Simulation summary

Calculations on Ca2CuAuN [P4/mmm] with r2SCAN meta-GGA yield a phonon-limited in-plane resistivity ρ<sub>ab</sub> at room temperature of 28.77 μΩ cm, a phonon-induced electrical resistivity in the c direction at room temperature of 8.644 μΩ cm, a λ of 0.282 and a 300 K electron mean free path of 9.843 nm.

Calculations on W<sub>3</sub>VC<sub>4</sub> [#187] with r2SCAN meta-GGA yield a phonon-limited in-plane resistivity ρ<sub>ab</sub> at room temperature of 31.69 μΩ cm, a phonon-induced electrical resistivity in the c direction at room temperature of 148.2 μΩ cm, a λ of 0.469 and a 300 K electron mean free path of 6.551 nm.

With r2SCAN meta-GGA, we obtain for V<sub>4</sub>MoAl [#123] a phonon-limited in-plane resistivity ρ<sub>ab</sub> at room temperature of 29.81 μΩ cm, a phonon-induced electrical resistivity in the c direction at room temperature of 53.55 μΩ cm, a λ of 0.481 and a 300 K electron mean free path of 3.983 nm.

Calculations on TaW<sub>2</sub>Ti<sub>2</sub> [#139] with r2SCAN meta-GGA yield a phonon-limited in-plane resistivity ρ<sub>ab</sub> at room temperature of 43.69 μΩ cm, a phonon-induced electrical resistivity in the c direction at room temperature of 89.68 μΩ cm, a λ of 1.507 and a 300 K electron mean free path of 1.718 nm.

With DFT (PBEsol), we obtain for BaCu<sub>2</sub>AsP [#107] (on the lattice of BaRh2AsP) a phonon-limited in-plane resistivity ρ<sub>ab</sub> at room temperature of 23.09 μΩ cm, a phonon-induced electrical resistivity in the c direction at room temperature of 46.35 μΩ cm, a λ of 0.465 and a 300 K electron mean free path of 5.625 nm.

Calculations on Sc<sub>2</sub>CdSi<sub>2</sub> [#127] with r2SCAN meta-GGA yield a phonon-limited in-plane resistivity ρ<sub>ab</sub> at room temperature of 28.11 μΩ cm, a phonon-induced electrical resistivity in the c direction at room temperature of 27.54 μΩ cm, a λ of 0.227 and a 300 K electron mean free path of 9.882 nm.

Calculations on CaPtN [#131] with r2SCAN meta-GGA yield a phonon-limited in-plane resistivity ρ<sub>ab</sub> at room temperature of 3.344 μΩ cm, a phonon-induced electrical resistivity in the c direction at room temperature of 132.7 μΩ cm, a λ of 0.112 and a 300 K electron mean free path of 29.55 nm.

Calculations on Hf<sub>4</sub>NiGe [#97] with r2SCAN meta-GGA (remark: doubtful) yield a phonon-limited in-plane resistivity ρ<sub>ab</sub> at room temperature of 186.9 μΩ cm, a phonon-induced electrical resistivity in the c direction at room temperature of 75.99 μΩ cm, a λ of 1.070 and a 300 K electron mean free path of 1.321 nm.

With DFT (PBEsol), we obtain for BaMgAl<sub>3</sub> [#119] (on the lattice of BaMgGa3) a phonon-limited in-plane resistivity ρ<sub>ab</sub> at room temperature of 16.28 μΩ cm, a phonon-induced electrical resistivity in the c direction at room temperature of 28.57 μΩ cm, a λ of 0.267 and a 300 K electron mean free path of 11.46 nm.

With DFT (PBEsol), we obtain for Mo5W3 [P4/mmm] (on the lattice of Ta5W3) a phonon-limited in-plane resistivity ρ<sub>ab</sub> at room temperature of 7.874 μΩ cm, a phonon-induced electrical resistivity in the c direction at room temperature of 8.877 μΩ cm, a λ of 0.387 and a 300 K electron mean free path of 11.41 nm.

With DFT (PBEsol), we obtain for beta-yttrium trialuminide [#166] a phonon-limited in-plane resistivity ρ<sub>ab</sub> at room temperature of 17.39 μΩ cm, a phonon-induced electrical resistivity in the c direction at room temperature of 16.74 μΩ cm, a λ of 0.272 and a 300 K electron mean free path of 11.97 nm.

Calculations on VZrCN [#129] (on the lattice of VTiCN) with DFT (PBEsol) (remark: doubtful) yield a phonon-limited in-plane resistivity ρ<sub>ab</sub> at room temperature of 39.58 μΩ cm.